{"formula": "SnF4(001)", "case": "reaction Sn(acac)2* + 2 F* → Sn vacancy + SnF2(acac)2(g) at a top Sn atom (originally bonded to 6 F), 1.65 nm² cell", "xc": "RPBE//r2SCAN+rVV10", "remark": "not checked against measurements", "desorption energy of the volatile etch product [eV]": 0.81}
{"formula": "TiAl", "sg": "#123", "case": "Ti randomly substituted for Al, 11.8 per 100 lattice sites, or 24% of the Al sites, atoms at rest, averaged over directions", "xc": "PBEsol + Kubo-Greenwood", "remark": "not checked against measurements", "residual resistivity ρ0 [μΩ cm]": 123, "residual resistivity per unit defect concentration [μΩ cm per % of sites]": 10}
{"formula": "amorphous HfO2 with 6.7 OH per nm²", "case": "reaction Ru(tmm)(CO)3 → Ru(tmm)(CO)2* + CO (Ru(tmm)(CO)3 = tricarbonyl(trimethylenemethane)ruthenium) at a full inhibitor layer of butanethiol (bound by BuSH + OH* → C4H9S* + H2O; 3.3 per nm²), 1.19 nm² cell, gas at 10 Pa", "xc": "transition-state theory on ωB97M-V//r2SCAN+rVV10", "remark": "not checked against measurements; a structure isn't fully relaxed; from a constrained structure, not a true saddle; one patch of a glass that a learned potential made; with estimated vibrations", "log10 of the first-order rate constant for reaction of the adsorbed species, in s⁻¹, at 250 °C": -23.0}
{"formula": "bare Ru(0001)", "case": "reaction HfCl4 → HfCl3* + Cl* at a full inhibitor layer of benzenethiol (bound by PhSH → C6H5* + S* + ½ H2; 1.9 per nm²), 1.57 nm² cell", "xc": "r2SCAN+rVV10", "remark": "not checked against measurements; a higher saddle may lie on the way; from a constrained structure, not a true saddle; the inhibitors move aside, over an unknown barrier", "ETS relative to the separated reactants [eV]": -0.19, "energy barrier with respect to the adsorbed state [eV]": 0.59, "transition-state destabilization by the inhibitor (positive if raised), inhibited minus uninhibited surface at their respective best sites [eV]": 2.63}
{"formula": "oxygen-assisted abstraction RhCl(CO)2* + O* → RhCl(CO)* + CO2* on Rh(111) precovered with 9.9 O per nm²", "case": "1.01 nm² cell", "xc": "RPBE//rev-vdW-DF2", "remark": "the layer rearranges into a higher form than its reference, and a lower one may exist; the search may have missed a lower arrangement of the layer; the barrier may be too low, as DFT didn't follow the whole path; DFT didn't follow the whole path", "activation barrier from reactants adsorbed at infinite separation [eV]": 1.27}
{"formula": "gaseous Co(allyl)(CO)2", "case": "name: (allyl)dicarbonylcobalt", "xc": "ωB97M-V//ωB97X-D3(BJ)", "energy change on structural relaxation of the cation after vertical ionization [eV]": -0.29, "change in anion energy upon geometry optimization from the neutral structure [eV]": -0.64}
{"formula": "the aqueous reaction HF + Si2H6 → SiH3F + SiH4", "case": "undissociated molecules at 1 mol/L in pure water, no explicit solvent", "xc": "DLPNO-CCSD(T)/CBS//B3LYP-D4 plus ωB97M-V/SMD solvation", "remark": "checked against only a few measurements; the continuum hydrates HF too weakly", "Gibbs free energy of reaction at 25 °C [kJ/mol]": -111.1}
{"formula": "conversion of H2O and SiHF(OH)2 to SiF(OH)3 and H2 in an aqueous medium", "case": "undissociated molecules at 1 mol/L in pure water, no explicit solvent", "xc": "r2SCAN-D4/SMD//B3LYP-D4", "remark": "checked against only a few measurements", "Gibbs free energy of reaction at 25 °C [kJ/mol]": -94.3}
{"formula": "dissociative attachment (e + TeI → Te + I⁻, gas phase)", "xc": "B2GP-PLYP-D3(BJ)//ωB97X-D3(BJ)", "remark": "not checked against measurements", "thermodynamic threshold energy at 0 K [eV]": -1.13}
{"formula": "amorphous indium gallium zinc oxide with an atomic ratio of In:Ga:Zn = 2:1:1", "case": "O atom (bonded to 1 In, 2 Ga and 1 Zn; to 1 In, 1 Ga and 1 Zn without the defect; 1.74 Å from the defect) at an O vacancy holding one H (charge +1; as H on metal; the missing O was bonded to 1 In, 1 Ga and 2 Zn; nearest metals In at 1.9 Å, Zn at 2.0 Å, Zn at 2.1 Å, Ga at 2.2 Å and Ga at 3.6 Å)", "xc": "HSE06 on r2SCAN geometries", "remark": "such values missed their lab check; a learned potential made the glass", "¹⁷O quadrupolar coupling constant C_Q [MHz]": -1.92}
{"formula": "SiCl3OC(CH3)(CHC(CH3)(O)) adsorbed on Si-terminated CoSi2(111)", "xc": "rev-vdW-DF2", "remark": "this method missed its lab check; a lower, chelated state may have been missed", "adsorption energy, with more negative values meaning stronger binding [eV]": -1.24, "E_f vs. CH4(g), H2O(g), SiH4(g), HCl(g) and H2(g) [eV]": 1.26}
{"formula": "single gas-phase pair of neutral Ca and La atoms", "case": "lowest electronic state found, relative to the separate atoms", "xc": "scalar-relativistic LDA", "remark": "not checked against measurements", "pair interaction energy at an interatomic distance of 1.2 Å [eV]": 76.91, "pair interaction energy at an interatomic distance of 1.3 Å [eV]": 52.49, "pair interaction energy at an interatomic distance of 1.4 Å [eV]": 36.35, "pair interaction energy at an interatomic distance of 1.5 Å [eV]": 24.92, "pair interaction energy at an interatomic distance of 1.6 Å [eV]": 16.95, "pair interaction energy at an interatomic distance of 1.8 Å [eV]": 7.426}
{"formula": "amorphous SiO2 surface carrying 4.1 × 10¹⁴ OH/cm²", "case": "band of the wag of CH2 bonded to C and N (mixed with the umbrella of CH3 bonded to C; 2 modes per cell) at the reacting site before the step O-H* + O-Hf(NEtMe)3* → (O)2Hf(NEtMe)2* + HNEtMe (earlier: Hf(NEtMe)4 binds at O-H and loses NEtMe as HNEtMe), 1.5 nm² cell", "xc": "r2SCAN+rVV10", "remark": "not checked against measurements; one small patch, and a learned potential made the glass", "IIR per cell (E ⊥ surface) [km/mol]": 10}
{"formula": "reduced-density amorphous InGaZnO4 (ρ = 5.24 g cm⁻³)", "case": "In atom (bonded to 5 O at 2.02 to 2.57 Å), defect-free, quenched sample 1", "xc": "LAK on r2SCAN geometries", "remark": "such values missed their lab check, which had only other elements; a learned potential made the glass", "¹¹⁵In NQCC (C_Q) [MHz]": 257}
{"formula": "ytterbium-doped ZrO2 in the polar Pca2_1 phase, Yb on 18.8% of cation sites with compensating V_O on 4.69% of O sites", "case": "stress-free, one quasi-random Zr26Yb6O61 cell", "xc": "r2SCAN+rVV10", "remark": "not checked against measurements; the polar phase is strongly distorted; 4f levels left out", "calculated band gap Eg (counting any defect levels) [eV]": 4.05}
{"formula": "dissociative ionization of gaseous SiCl2(NCO) by electron impact to give SiCl2 + NCO⁺ + 2 e⁻", "xc": "r2SCAN-D4//ωB97X-D3(BJ)", "remark": "not checked against measurements", "thermodynamic threshold energy at 0 K [eV]": 15.09}
{"formula": "H interstitial near the amorphous Al2O3/amorphous SiO2 interface", "case": "0.3 Å into the amorphous SiO2 from interface 2, bonded to 1 O at charge +1, bonded to 1 Al at charge -1", "xc": "HSE06", "remark": "one site in one model; shallow levels aren't counted; its depth differs with its charge", "energetically favored charge state with the Fermi level at the top of the valence band of amorphous Al2O3 [e]": 1, "thermodynamically stable charge state for EF at the a-Al2O3 CBM [e]": -1}
{"formula": "Be-doped monoclinic HfO2 (P21/c) with Be on 3.12% of cation sites and charge-compensating vacancies on 1.56% of O sites", "case": "clamped to the polar phase's (001) plane at -2% biaxial strain, in its own lowest orientation, one quasi-random Hf31BeO63 cell", "xc": "r2SCAN+rVV10", "average effective coordination number of Be": 2.9, "average bond length of Be [angstrom]": 1.564, "average effective coordination number of Hf": 6.6, "average bond length of Hf [angstrom]": 2.106, "average effective coordination number of O": 3.2, "average bond length of O [angstrom]": 2.079}
{"formula": "amorphous Si3N4 film surface with NH2 and NH site densities of 4.3 and 4.3 nm⁻², respectively", "case": "reaction Mo(CO)6 → MoC6O6(NH2)* (in which the surface's Si-N bond parts, with what it took from the surface in brackets) at a full inhibitor layer of benzotriazole (bound by benzotriazole + NH2* → C6H4N3* + NH3; 3.4 per nm²), less one molecule per cell,, 1.16 nm² cell, gas at 10 Pa", "xc": "transition-state theory on optB88-vdW//r2SCAN+rVV10", "remark": "not checked against measurements; from a constrained structure, not a true saddle; its edge-sharing tetrahedra may be unusually reactive; one patch of a glass that a learned potential made; the slab has a lower form; with estimated vibrations", "log10 of the first-order rate constant for reaction of the adsorbed species, in s⁻¹, at 250 °C": -23.3}
{"formula": "perovskite-type BaTiO3 in which zirconium replaces 6 of the titanium atoms in 8 formula units", "case": "one quasi-random cell, stress-free, space group Cmc21, pseudocubic axes a ≤ b ≤ c", "xc": "PBEsol", "remark": "not checked against measurements; the cell is polar, so this may be a frozen ferroelectric's response; includes local shifts around the defects", "polarization estimated from nominal ionic charges [μC/cm2]": 8.3}
{"formula": "the gas-phase dissociative ionization e⁻ + HfPhCl3 → HfPhCl2⁺ (rearranged) + Cl + 2 e⁻", "xc": "r2SCAN-D4//ωB97X-D3(BJ)", "remark": "not checked against measurements", "thermodynamic threshold energy at 0 K [eV]": 11.99}
{"formula": "Σ41 (910)[001] symmetric tilt grain boundary in fcc Cu", "xc": "r2SCAN", "remark": "this method missed its lab check", "GB energy [J m⁻²]": 0.757, "excess volume divided by interface area, δV [angstrom]": 0.13}
{"formula": "activated complex through which TaF5 and Si2H6 exchange ligands in the gas phase to form TaHF4 and SiH3SiH2F", "case": "singlet path", "xc": "ωB97X-D3(BJ)", "imaginary frequency magnitude [cm⁻¹]": 268, "additional inter-reactant Ta–Si bond distance [angstrom]": 3.06, "bond order (Mayer) of the additional Ta···Si bonding interaction between the reactants": 0.16, "total Hirshfeld charge of the reactant 1 fragment [e]": -0.03}
{"formula": "Al-terminated D022 Al3Hf(001) with a flat, clean surface", "case": "primitive surface cell", "xc": "r2SCAN", "surface interlayer relaxation Δd12/d0 (negative for contraction) [%]": -3.7}
{"formula": "amorphous oxide of In and Ga in the atomic ratio 3:1", "case": "O atom (bonded to 4 In; 1.68 Å from the defect) at interstitial H (charge -1; as a hydroxyl; nearest metals In at 2.7 Å, In at 2.7 Å, In at 2.7 Å, In at 2.8 Å and In at 2.9 Å)", "xc": "LAK on r2SCAN geometries", "remark": "such values missed their lab check; a learned potential made the glass; it may ionize in a larger cell; metals trap two of the electrons, and in HSE06 such forms are almost never as stable as charge +1", "¹⁷O quadrupolar coupling constant C_Q [MHz]": 2.65}
{"formula": "an adlayer of EtCp on Ni/Si-terminated NiSi(111)", "case": "1.16 nm² cell", "xc": "RPBE//rev-vdW-DF2", "remark": "not checked against measurements", "average formation energy per adsorbed species at 0.9 per square nanometre, relative to CH4 and H2 in the gas phase [eV]": 7.43, "average formation energy per adsorbed species at 1.7 per square nanometre, relative to CH4 and H2 in the gas phase [eV]": 7.49, "average formation energy per adsorbed species at 2.6 per square nanometre, relative to CH4 and H2 in the gas phase [eV]": 7.55, "average formation energy per adsorbed species at 3.5 per square nanometre, relative to CH4 and H2 in the gas phase [eV]": 8.17, "average formation energy per adsorbed species at 4.3 per square nanometre, relative to CH4 and H2 in the gas phase [eV]": 8.75}
{"formula": "GaSb", "case": "Al replacing Ga, neutral", "xc": "PBEsol (partly with r2SCAN force constants) + T-matrix and Boltzmann transport", "remark": "the same calculation in r2SCAN missed its lab check; the host's gap nearly or wholly closes in this functional", "defect concentration giving ΔκL/κL,0 = −10% at room temperature [cm⁻³]": 9.5e+19}
{"formula": "TiSi2", "sg": "#70", "case": "suspended (010)-oriented film, 0.62 nm in thickness,, with a the shortest axis and c the longest, 9 atomic layers, both faces Si-terminated and cut 0.72 Å above the next Ti layer, 300 K, current along [10-1]", "xc": "RPBE on rescaled r2SCAN geometries", "remark": "not checked against measurements", "ballistic Landauer conductance per unit width at μ − EF = -0.2 eV [G₀/nm]": 3.07, "ballistic Landauer conductance per unit width at μ − EF = -0.1 eV [G₀/nm]": 3.43, "ballistic Landauer conductance per unit width at μ − EF = +0.1 eV [G₀/nm]": 3.84, "ballistic Landauer conductance per unit width at μ − EF = +0.2 eV [G₀/nm]": 3.60}
{"formula": "diffusion of the O vacancy along the Σ13 (510)[001] symmetric tilt grain boundary in rock-salt MgO", "case": "charge 0", "xc": "DD-PBE0", "remark": "not checked against measurements; not relaxed in its magnetic state", "ΔEm ([001]) [eV]": 3.46, "ΔEm ([1-50]) [eV]": 3.98, "minimum migration barrier over directions, relative to the bulk value [eV]": -1.49, "migration barrier in the easiest direction minus the bulk's, plus the segregation energy [eV]": -2.16}
{"formula": "polar orthorhombic HfO2 (space group 29) with a cation-site Si fraction of 6.25%", "case": "(001) film at -3% biaxial strain, one quasi-random Hf30Si2O64 cell, single domain, axis 1 the long one and 3 along the polarization as counted from fluorite", "xc": "PBEsol", "remark": "not checked against measurements; functionals disagree widely", "piezoelectric coefficient e33 [C/m2]": 0.10}
{"formula": "dissociative ionization of gaseous SiCl(OH) by electron impact to give SiCl + OH⁺ + 2 e⁻", "xc": "CCSD(T)//ωB97X-D3(BJ)", "remark": "not checked against measurements", "thermodynamic threshold energy at 0 K [eV]": 18.23}
{"formula": "MoCl5(ads) → MoCl4(ads) + Cl(ads) on Mo(110) at a CH3 precoverage of 7.1 nm⁻²", "case": "1.12 nm² cell", "xc": "harmonic transition-state theory on RPBE//rev-vdW-DF2", "remark": "the layer rearranges into a higher form than its reference, and a lower one may exist; may be too fast, as any rise to the separated fragments isn't counted", "decadic logarithm of the reactive sticking coefficient at 300 °C in the absence of blocking by the layer": -21.3}